At the DFT (LDA) level, a neutral Y vacancy (13-fold site) in Y9Al3N2 in P-3m1 (28-atom cell) shows a mean density of states in a window of roughly ±0.4 eV centred on EF of 0.683 states/eV per atom.